DFT results

Within rev-vdW-DF2, the band of the bend of OH bonded to Si (mixed with the Si-O stretch of OH bonded to Si; the higher in wavenumber of 2 such; one mode per cell) at the reacting site after the step In-O-H* + HfCl4 → In-O-HfCl3* + HCl (earlier: InMe3 binds at O-H and loses Me as CH4, then H2O replaces the grafted group's Me with OH, releasing CH4 (twice)) on OH-terminated α-cristobalite SiO2(101) with 4.9 single Si-OH groups per nm² (cell covering 1.6 square nanometres) (remark: such values missed their lab check in r2SCAN+rVV10; the product may have lower forms) is found to have a harm. freq. of 1034 1/cm. A top Ga atom (originally bonded to 3 N and 2 Cl) carrying 1 CF3COO (the surface has 1 Cl fewer) on GaN(0001) with Cl:Ga(top) = 3:4 (simulation cell with a 1.05 nm² cross-section parallel to the surface) was studied in r2SCAN+rVV10 (remark: the polar slab has an unscreened field), where its atomic charge of Ga from Bader analysis equals 1.75 e, its combined Bader charge of the ligands equals -0.72 e, its outward atomic displacement of Ga equals -0.18 Å, its shortest surface bond of the Ga atom equals 1.92 Å and its remaining surface coordination of the Ga atom, ligands excluded equals 3. Within r2SCAN+rVV10//rev-vdW-DF2, the surface reaction AlHI2* → AlI2* + H* on aluminum-terminated D023-ZrAl3(110) (remark: the same calculation in rev-vdW-DF2 missed its lab check) is found to have an Ea from the adsorbed reactant of 0.38 eV and an apparent activation barrier, referenced to the gas-phase reactant of -2.37 eV. Within PBEsol on r2SCAN geometries, an interstitial Ti solute atom in organically modified silicate glass (SiCOH) with two methyl groups to every three Si (in the 0 charge state, mean over the most stable site of each cell) (remark: not checked against measurements; the glass is a bond-switching model; this method may prefer other sites) is found to have a solution energy with bulk titanium as the reference state of 2.64 eV and a solution energy referenced to the isolated Ti atom of -3.19 eV. Within harmonic transition-state theory on r2SCAN+rVV10//rev-vdW-DF2, the reaction cyclo[CH(SiI2)CHCHCHCH]* → cyclo[CH(SiI)CHCHCHCH]* + I* on Si-terminated HfSi(210) (axes b < c < a) (remark: the same calculation in rev-vdW-DF2 missed its lab check on barriers) is found to have a log10 of the forward rate constant in s⁻¹ at 200 °C of 12.3, a log10 of the forward rate constant in s⁻¹ at 300 °C of 12.3, a log10 of the forward rate constant in s⁻¹ at 400 °C of 12.3 and a log10 of the reverse reaction rate per site in s⁻¹ at unit coverages and 300 °C of 10.0. gaseous Mg(C14H29OSi2)2 (C14H29OSi2 has SMILES C[Si](C)(C)[CH-]C=C(CC1CCCO1)[Si](C)(C)C) (from the crystal with space group Pccn, 4 formula units per primitive cell) was studied in rev-vdW-DF2, where its total dipole moment equals 8.10 D, its ⟨Mg–O⟩ equals 2.092 Å and its ⟨Mg–C⟩ equals 2.160 Å. The reaction SiH3CH3(g) + H* → SiH2CH3* + H2(g) (exchange with a surface group; the two bonds swap partners) at a surface Ge atom on H-covered Ge(001)-2×1 (2.56 nm² cell) was studied in r2SCAN+rVV10 (remark: not checked against measurements), where its adsorption energy before reaction (negative if bound) equals -0.25 eV, its reaction energy with both reactants and products at infinite separation equals -0.34 eV, its energy change from separated reactants to products still adsorbed on the surface equals -0.35 eV and its desorption energy E_des (gaseous product) equals 0.02 eV. Within DFT-PBEsol, Re at the Σ11 (113)[1-10] symmetric tilt grain boundary of fcc Cu (areal solute density 1/0.85 nm⁻²) (remark: only its sign in r2SCAN was checked against measurements) is found to have a ΔW_sep per solute atom (Rice-Wang), as-cleaved solute site, negative for embrittlement of 1.51 eV. Sc on Zr's site in monoclinic ZrO2 in P21/c (charge +1, spin 1, about C1 symmetry) was studied in PBEsol on HSE06 geometries (remark: a lower, rearranged state exists), where its total spin-up minus spin-down population of the O atoms equals 2.08 electrons, its total spin-up minus spin-down population of the Sc atoms equals -0.02 electrons and its total spin-up minus spin-down population of the Zr atoms equals -0.06 electrons. The (Si(Al) + V(N)) complex in wurtzite aluminium nitride in P6_3mc, #186 (charge -1, spin 1/2, about Cs symmetry, nucleus: N with 1 Si at 1.87 Å and 3 Al at 1.90 to 1.93 Å, 4.13 Å from the atom with the most spin, mean of 2 alike) was studied in r2SCAN on HSE06 geometries (remark: in a test radical the isotropic part was over 25% off the all-electron value), where its ¹⁴N isotropic hyperfine coupling constant equals 11.1 MHz and its ¹⁴N dipolar HFCC A_dip (A∥ = A_iso + 2A_dip) equals 0.97 MHz. A C atom (in C2H5O; bonded to 2 H, O and C) of reacted EtOH (split into C2H5O (on Y) and H (on O)) on surface-hydroxylated bixbyite-structured Y2O3(111) bearing 3.1 bridge-bonded OH per nm² (coverage 0.52 × 10¹⁴ cm⁻²) was studied in HSE06 ΔSCF on r2SCAN+rVV10 geometries (remark: not checked against measurements; other products may be lower), where its ΔBE C 1s vs. C bonded to 2 H, O and C in EtOH(g) equals -2.16 eV. Within ωB97M-V/C-PCM//B3LYP-D4, the reaction SiF3-OTi(OH)3 + H2O assisted by H3PO4 (aqueous Si–O cleavage, Ti silicate cluster model) (associative pathway, 3 additional explicit waters, etchant concentration 1 mol/L) (remark: this method missed its lab check; the metal has fewer neighbors than in many solids, so may react far more easily than its film; the metal may hold too few waters; forms with a further bridge, which can be much lower, were left out) is found to have a Gibbs energy of activation at 25 °C taken as the largest increase from the reactants or any preceding minimum on or off the reaction path of 62.5 kJ mol⁻¹ and a log10(k_Eyring/s⁻¹) per bond at 25 °C with 1 mol/L etchant of 1.8. Within ωB97X-D3(BJ), the gas-phase protolysis Ti(N(CH3)2)4 + H2O2 → Ti(N(CH3)2)3(OOH) + HN(CH3)2 is found to have an entropy of activation at 298 K and 1 bar (singlet pathway, from separated reactants) of -193.0 J/(mol K) and a change in zero-point energy on going from the free reactants to the singlet transition state of 1.9 kJ mol⁻¹. Within r2SCAN+rVV10//rev-vdW-DF2, Al(N(CH3)2)3 adsorbed on Al/Sc-terminated Al3Sc(111) precovered with 2.0 Me-amd per nm² (2.03 nm² cell, Me-amd: N,N'-dimethylacetamidinate) (remark: the same calculation in rev-vdW-DF2 missed its lab check on clean surfaces) is found to have a binding energy to the surface (negative if bound) of -1.68 eV and an E_ads − E_ads(clean surface), positive if weaker of 0.45 eV. a Pd adatom on bare InAs(110) was studied in rev-vdW-DF2 (remark: the same calculation in r2SCAN+rVV10 missed its lab check on metal adatoms; the adatom is metastable, as it's lower once it enters or rearranges the surface; it lies within the top layers, so is no ordinary adatom), where its atomic adsorption energy with respect to the isolated atom (negative means binding) equals -3.366 eV. TaCl5* → TaCl4* + Cl* on Si-terminated TaSi2(10-12) with 7.9 Cl nm⁻² preadsorbed (1.53 nm² of surface per periodic cell) was studied in harmonic transition-state theory on RPBE//rev-vdW-DF2 (remark: the surface itself rearranges; the layer rearranges into a lower form than its reference; the layer has a lower arrangement that the search missed; the saddle has no imaginary mode on a rigid slab; counts from the reactant's rearranged layer; the top may be too high, as its layer is in a higher form than the reactant's; may include a further rebuilding of the surface; may be too fast, as any rise to the separated fragments isn't counted; the reactant is unbound in this method, so this means little), where its log10 of the forward rate constant in s⁻¹ at 200 °C equals -24.1, its log10 of the forward rate constant in s⁻¹ at 300 °C equals -17.9 and its log10 of the forward rate constant in s⁻¹ at 400 °C equals -13.4. a (100)-oriented freestanding β-Ga2O3 (C2/m) film 6 cation layers thick (orientation referred to a 12.2 × 3.0 × 5.8 Å cell, 2×1 in-plane repeat, clean slab, 2 Zn replacing Ga and 1 O vacancy per 35 Å² lateral cell, dopants at the surface cation layer) was studied in LDA on r2SCAN+rVV10 geometries (remark: the same calculation in r2SCAN+rVV10 missed its lab check), where its segregation energy relative to the film midplane, with E_seg < 0 meaning segregation is favourable equals -0.455 eV per Zn. 2H-WSe2 (space group P63/mmc) with O replacing 2.08% of the Se atoms (6.7×10²⁰ cm⁻³) (periodically doped bulk layered solid, neutral dopants, cell held at the pristine r2SCAN+rVV10 size and shape, no spin-orbit interaction) was studied in TASK on r2SCAN+rVV10 geometries (remark: not checked against measurements; the conduction band edge is ill-defined), where its dopant-induced shift of the lowest CBM sublevel equals -0.011 eV, its lowest-sublevel spectral weight of the split conduction band minimum (CBM) equals 26 %, its ΔEC on doping, 2nd-lowest sublevel of the split edge equals 0.061 eV and its spectral weight of the second-lowest level of the split conduction band edge equals 70 %. Within ωB97X-V, the reactant-side complex (gas-phase protolysis, RuOF4 + H2O2 → RuO(OOH)F3 + HF) (singlet state) is found to have a H–F distance (bond formed in the reaction) of 1.91 Å and a MBO of the H–F bond that forms in the reaction of 0.04. polar orthorhombic (Pca21) ZrO2 with Be on 3.12% of the cation sites and compensating vacancies on 1.56% of the O sites (epitaxially strained to the (001) plane of the polar phase at +2% biaxial strain, in its own lowest-energy orientation, single Zr31BeO63 SQS) was studied in r2SCAN+rVV10, where its volume per cation equals 34.85 Å³ and its average in-plane normal stress, (σ1 + σ2)/2, tension positive equals 6.6 GPa. Within LAK on r2SCAN geometries, a Ga atom (bonded to 4 O at 1.86 to 1.92 Å) in amorphous indium gallium oxide with an atomic In:Ga ratio of 1:5 (melt-quench model no. 7, without defects) (remark: such values missed their lab check; a learned potential made the glass) is found to have a ⁷¹Ga C_Q of -23.0 MHz. The band of the Hf-O stretch of O bonded to two Hf (one mode per cell) at the reacting site after the step O-H* + O-HfCl3* → (O)2HfCl2* + HCl (earlier: HfCl4 binds at O-H and loses Cl as HCl) on hydroxyl-terminated monoclinic HfO2(-111) with 2.3 terminal and 2.3 bridged OH per nm² (cell covering 1.3 square nanometres) was studied in DFT-PBEsol (remark: such values missed their lab check in r2SCAN+rVV10; the product may have lower forms; less sure, as it couples to atoms that were held), where its harm. freq. equals 435 1/cm. Within optB86b-vdW, a parallel bilayer of WSi2N4 in AbBcBbA BcCaCcB stacking (at +4% biaxial strain, sites lettered from the bottom, anions in capitals) (remark: not checked against measurements) is found to have an Ev vs. top-surface vacuum level of -4.810 eV and an E_CBM w.r.t. the vacuum above the top surface of -3.835 eV. an ordinary Al–O bond near the interface between the Al2O3 film and the GaN(0001) surface (1.1 Å into the amorphous Al2O3 from interface 2, the N face, (000-1), of GaN against Al2O3, total charge 0, reaction: Al-O + H2 → Al-H + H-O) was studied in DFT (r2SCAN) (remark: one path at one site in one model; only H's modes are counted, with one too many at the saddle; not checked against measurements), where its ZPE(TS) − ZPE(initial state), H isotope equals 0.057 eV, its ZPE correction to the forward barrier (D) equals 0.040 eV, its ZPVE correction to the reverse reaction barrier with H equals -0.032 eV, its ZPVE correction to the reverse reaction barrier with D equals -0.023 eV, its zero-point energy correction to the reaction energy, with hydrogen equals 0.089 eV and its zero-point vibrational energy (ZPVE) correction to the energy of reaction, deuterium case equals 0.063 eV.